DFT results

Task: estimate the r2SCAN meta-GGA result for Ti₂Mn₄Ge₃C₃ (space group C2/c, no. 15).
Answer: net magnetization 0.0 μB/atom

Q: What does r²SCAN+U give for PbInCrF6 (space group P-31c)?
A: The net magnetization is 0.3 μB/atom.

Q: What does r2SCAN meta-GGA give for TaMnAl (space group Imma, no. 74)?
A: The net magnetization is 0.0 μB/atom.

Task: estimate the r²SCAN+U+rVV10 result for Cs₂CoI₅ (space group I4mm, no. 107).
Answer: net magnetization 0.2 μB/atom

Q: What does r²SCAN+U give for Zn₃V₂Si₄O₁₄ (space group C2/c, no. 15)?
A: The net magnetization is 0.2 μB/atom.

As measured, CrTe (P63/mmc) has a saturation moment per atom of 1.23 μB (B8_1 (NiAs type), given as 2S).
Task: estimate the r2SCAN meta-GGA result for NiAs-type CrTe.
Answer: net magnetization 2.0 μB/atom

Q: What does r2SCAN meta-GGA give for Na₅PuO₆ (space group C2/m, no. 12)?
A: The net magnetization is 0.1 μB/atom.

Task: estimate the r2SCAN meta-GGA result for Sc4Co7Si6 (space group Im-3m).
Answer: net magnetization 0.0 μB/atom